First-principles data

## Al6NiCo5 [#10]
r²SCAN results
electronic density of states near the Fermi level (within about 0.4 eV): 0.511 states/eV per atom

## NbFeSr2O6 [#225], Zn substitutional on Fe, 1/4 substitution
PBEsol results
remark: not the ground state; doubtful: the moment doesn't fit the electron count, so bands are partly filled on this k-mesh
electronic density of states near the Fermi level (within about 0.4 eV): 0.289 states/eV per atom
spin polarization near the Fermi level: -17.81 %
total spin moment m_s of the cell: 11.19 μB
largest atomic spin magnetic moment: 3.054 μB

## RuO2 [P42/mnm]
TPSS results
electronic density of states near the Fermi level (within about 0.4 eV): 0.644 states/eV per atom

## InSb-IV [#63]
LDA results
electronic density of states near the Fermi level (within about 0.4 eV): 0.383 states/eV per atom

## Cu2V6Ti3Ta [#160]
HSE06 results
electronic density of states near the Fermi level (within about 0.4 eV): 0.818 states/eV per atom
ΔE_mix vs. R-3m Ti2V3Cu and R-3m Ta2V3Cu: 3.167 meV/atom

## MoTiSi [#62], vanadium substitutional on Mo, 1/8 substitution
HSE06 results
electronic density of states near the Fermi level (within about 0.4 eV): 0.331 states/eV per atom

## ZnAgAuPt [#99], Fe substitutional on Pt, 1/8 substitution
r²SCAN results
electronic density of states near the Fermi level (within about 0.4 eV): 0.295 states/eV per atom
spin polarization near the Fermi level: -9.67 %
total spin moment m_s of the cell: 3.258 μB
largest atomic spin magnetic moment: 3.220 μB

## AgZr2Se4 [#141], Sb substitutional on Ag, 1/4 substitution
HSE06 results
electronic density of states near the Fermi level (within about 0.4 eV): 0.465 states/eV per atom